Rb2ZnSnSe4 (space group I-42m) / r²SCAN / magnetic moment: 0.00 μB per atom